Within r2SCAN+U, monoclinic Li2Fe3SnO8 (Cc) is found to have a conduction-band effective mass along b of 1.8 mₑ, an electron effective mass m* along a direction tilted 4° from the reciprocal axis a* of 3.9 mₑ and an effective mass of electrons at an angle of 4° to the crystallographic c axis of 33 mₑ.
Within r2SCAN+rVV10, monoclinic C8H9F2N3O4 (P21) is found to have a conduction-band effective mass along b of 15 mₑ.
Sr5O(PO4)3 (P63/m) was studied in DFT-r2SCAN, where its electron effective mass along the c axis equals 7.2 mₑ.
Rb3LiTc2O8 (P-3m1) was studied in DFT-r2SCAN, where its in-plane electron effective mass m*ab equals 16 mₑ.